Simulation summary

Crystal  Symmetry  Case  Theory  Remark  Total spin magnetic moment of the cell [Bohr magnetons]  Highest spin magnetic moment among all atomic sites [Bohr magnetons]
rhombohedral MgZn4O5  R3m  neutral Zn monovacancy (site 4 of 4), 30-atom cell  LDA  doubtful: the moment doesn't fit the electron count, so bands are partly filled on this k-mesh  1.728  0.346